Calculated properties

- polar o-phase (Pca21) Hf0.5Zr0.5O2 (001) film with 6 layers of metal ions and vacuum on both sides, polar axis c, Hf and Zr in alternate planes, with 2 × (O replaced by NH) on each face per 26 Å² cell, faces named by its polarization as cut: r2SCAN on r2SCAN+rVV10 geometries (remark: not checked against measurements; the film left that phase as it relaxed, and what it became depends on the search; sensitive to the arrangement of H) ΔE_vac (P+ surface minus P− surface) 0.00 eV
- polar o-phase (Pca21) ZrO2 (101) film with 8 layers of metal ions and vacuum on both sides, polar axis c, with 1 NH3 taken up on each face per 37 Å² cell: r2SCAN on r2SCAN+rVV10 geometries (remark: not checked against measurements; it may have no barrier to the lower form; sensitive to the arrangement of H; only metastable) ΔE_vac (P+ surface minus P− surface) -1.28 eV
- a free-standing (011) film of 12 cation layers cut from polar orthorhombic (Pca21) HfO2, polar axis c, bare: r2SCAN on r2SCAN+rVV10 geometries (remark: not checked against measurements; it may have no barrier to the lower form; only metastable) ΔE_vac (P+ surface minus P− surface) -3.03 eV